crystal & symmetry & case & theory & calculated band gap [eV] \\
\hline
CsBaN3O6 & R3 & on the lattice of CsCaN3O6 & r2SCAN0+SOC & 5.03 \\
ZnAlAsS & R3m & -3.6% biaxial strain in the (0001) plane & HSE06 & 2.21 \\